| Crystal | Symmetry | Functional | Theoretical E_gap [eV] |
|---|---|---|---|
| lithium aluminum disulfide | R-3m, rhombohedral | B1WC | 2.94 |